Simulation summary

Within PET-OMAD-S (machine-learned potential), YAu₈Al₂ intermetallic (space group C2/m, No. 12) is found to have a compression modulus of 117 GPa.